Calculated properties

formula  system  theory  remark  mean electron effective mass [electron masses]
Ba3 Cl5 I1  free-standing 2D crystal  RPBE  doubtful  1.18